Computed values

amorphous GeS2, reaction Ge-S + HF → Ge-F + H-S of one molecule with one Ge-S bond, at one 2.27 Å bond picked as typical, with the attacked Ge bonded to 4 S, and the leaving S to 2 Ge at an angle of 82° to the bond, with the molecule beside it, before it reacts
functional: r²SCAN+rVV10
remark: a learned potential made the glass
net atomic charge on the attacked Ge (Bader): 1.37 e
partial charge (Bader) on the leaving S: -0.77 e
atoms-in-molecules (AIM) net charge of the molecule's fluorine: -0.79 e
QTAIM charge of the transferred H atom: 0.71 e